First-principles data

formula & space group & system & functional & ΔE vs. the undeformed cell [meV per atom] & mean biaxial stress (tension positive) [GPa] \\
\hline
Fe3Ni2 & P4/mmm, No. 123 & -1.2% biaxial strain parallel to (001) & EAM (force field) & 1.059 & -1.417 \\